DFT results

ordered GeSe0.25S0.75 [P-1], barium-on-germanium substitution, chemically ordered alloy, 2i site, 3 S neighbors, mean bond length 2.44 Å by HSE06 => nearest-neighbour Ba–S distance, charge state 0 3.00 Å, distance of the Ba atom from the lattice site, charge 0 0.50 Å